Computed values

We ran RPBE//r²SCAN+rVV10 on a neutral Te atom on Ge's site in H-passivated Ge(111) (1.25 nm² surface cell) (remark: r2SCAN+rVV10 missed its lab check; includes a rearrangement of the surface) and found that its segregation energy from the eighth atomic layer to the second atomic layer (negative if favourable) is -1.16 eV and its segregation energy from the eighth atomic layer to the third atomic layer (negative if favourable) is -1.08 eV.

We ran RPBE//r²SCAN+rVV10 on a neutral Se atom on Ge's site in H-passivated Ge(111) (1.25 nm² surface cell) (remark: r2SCAN+rVV10 missed its lab check; includes a rearrangement of the surface) and found that its segregation energy from the eighth atomic layer to the second atomic layer (negative if favourable) is -0.53 eV and its segregation energy from the eighth atomic layer to the third atomic layer (negative if favourable) is -0.02 eV.

When a neutral S atom on C's site in H-terminated (111) face of diamond (0.88 nm² surface cell) is calculated with rev-vdW-DF2//r²SCAN+rVV10 (remark: r2SCAN+rVV10 missed its lab check; a carrier lies partly on the slab's underside; includes a rearrangement of the surface; its electronic state is in doubt), the segregation energy from the eighth atomic layer to the second atomic layer (negative if favourable) is -4.41 eV.